Computed values

Task: estimate the rev-vdW-DF2 result for a 4-layer stack of H-MoTe2 in AbA BcB CaC AbA stacking (sites lettered from the bottom, anions in capitals, doped by two symmetric gates, carriers at 300 K, atoms held fixed) (remark: not checked against measurements).
Answer: fractional carrier population of layer 3 from the bottom at a p-type doping of 1×10¹³ cm⁻² 0.37, fractional carrier population of layer 4 from the bottom at a p-type doping of 1×10¹³ cm⁻² 0.43, fractional carrier population of layer 1 from the bottom at a p-type doping of 0.3×10¹³ cm⁻² 0.01, fractional carrier population of layer 2 from the bottom at a p-type doping of 0.3×10¹³ cm⁻² 0.10, fractional carrier population of layer 3 from the bottom at a p-type doping of 0.3×10¹³ cm⁻² 0.42 and fractional carrier population of layer 4 from the bottom at a p-type doping of 0.3×10¹³ cm⁻² 0.47

Q: What does rev-vdW-DF2 with spin-orbit coupling give for 4L WSe2 (AbA/BcB/AbA/BcB) (sites lettered from the bottom, anions in capitals, doped by two symmetric gates, carriers at 300 K, atoms held fixed) (remark: not checked against measurements)?
A: The fractional carrier population of layer 3 from the bottom at a p-type doping of 1×10¹³ cm⁻² is 0.19, the fractional carrier population of layer 4 from the bottom at a p-type doping of 1×10¹³ cm⁻² is 0.32, the fractional carrier population of layer 1 from the bottom at a p-type doping of 0.3×10¹³ cm⁻² is 0.10, the fractional carrier population of layer 2 from the bottom at a p-type doping of 0.3×10¹³ cm⁻² is 0.40, the fractional carrier population of layer 3 from the bottom at a p-type doping of 0.3×10¹³ cm⁻² is 0.22 and the fractional carrier population of layer 4 from the bottom at a p-type doping of 0.3×10¹³ cm⁻² is 0.28.

Task: estimate the rev-vdW-DF2 result for a 4-layer stack of InSe in AbbA BccB AbbA BccB stacking (sites lettered from the bottom, anions in capitals, doped by two symmetric gates, carriers at 300 K, atoms held fixed) (remark: not checked against measurements).
Answer: fractional carrier population of layer 3 from the bottom at a p-type doping of 1×10¹³ cm⁻² 0.33, fractional carrier population of layer 4 from the bottom at a p-type doping of 1×10¹³ cm⁻² 0.17, fractional carrier population of layer 1 from the bottom at a p-type doping of 0.3×10¹³ cm⁻² 0.16, fractional carrier population of layer 2 from the bottom at a p-type doping of 0.3×10¹³ cm⁻² 0.33, fractional carrier population of layer 3 from the bottom at a p-type doping of 0.3×10¹³ cm⁻² 0.34 and fractional carrier population of layer 4 from the bottom at a p-type doping of 0.3×10¹³ cm⁻² 0.16

Q: What does r2SCAN+rVV10 give for a 4-layer stack of MoS2 in AbA BcB CaC AbA stacking (sites lettered from the bottom, anions in capitals, doped by two symmetric gates, carriers at 300 K, atoms held fixed) (remark: not checked against measurements)?
A: The fractional carrier population of layer 3 from the bottom at a p-type doping of 1×10¹³ cm⁻² is 0.45, the fractional carrier population of layer 4 from the bottom at a p-type doping of 1×10¹³ cm⁻² is 0.20, the fractional carrier population of layer 1 from the bottom at a p-type doping of 0.3×10¹³ cm⁻² is 0.05, the fractional carrier population of layer 2 from the bottom at a p-type doping of 0.3×10¹³ cm⁻² is 0.28, the fractional carrier population of layer 3 from the bottom at a p-type doping of 0.3×10¹³ cm⁻² is 0.47 and the fractional carrier population of layer 4 from the bottom at a p-type doping of 0.3×10¹³ cm⁻² is 0.19.

Task: estimate the rev-vdW-DF2 result for a 4-layer stack of BN in Ab Bc Ab Bc stacking (sites lettered from the bottom, anions in capitals, doped by two symmetric gates, carriers at 300 K, atoms held fixed) (remark: not checked against measurements).
Answer: fractional carrier population of layer 3 from the bottom at a p-type doping of 1×10¹³ cm⁻² 0.30, fractional carrier population of layer 4 from the bottom at a p-type doping of 1×10¹³ cm⁻² 0.15, fractional carrier population of layer 1 from the bottom at a p-type doping of 0.3×10¹³ cm⁻² 0.55, fractional carrier population of layer 2 from the bottom at a p-type doping of 0.3×10¹³ cm⁻² 0.07, fractional carrier population of layer 3 from the bottom at a p-type doping of 0.3×10¹³ cm⁻² 0.31 and fractional carrier population of layer 4 from the bottom at a p-type doping of 0.3×10¹³ cm⁻² 0.07

Task: estimate the rev-vdW-DF2 with spin-orbit coupling result for a 4-layer stack of WS2 in AbA BcB AbA BcB stacking (sites lettered from the bottom, anions in capitals, doped by two symmetric gates, carriers at 300 K, atoms held fixed) (remark: not checked against measurements).
Answer: fractional carrier population of layer 3 from the bottom at a p-type doping of 1×10¹³ cm⁻² 0.35, fractional carrier population of layer 4 from the bottom at a p-type doping of 1×10¹³ cm⁻² 0.12, fractional carrier population of layer 1 from the bottom at a p-type doping of 0.3×10¹³ cm⁻² 0.11, fractional carrier population of layer 2 from the bottom at a p-type doping of 0.3×10¹³ cm⁻² 0.43, fractional carrier population of layer 3 from the bottom at a p-type doping of 0.3×10¹³ cm⁻² 0.36 and fractional carrier population of layer 4 from the bottom at a p-type doping of 0.3×10¹³ cm⁻² 0.10